Calculated properties

1. Sr2YAgS4 (P2/m), on the lattice of Sr2YAgSe4: r²SCAN+SOC theoretical direct band gap 2.014 eV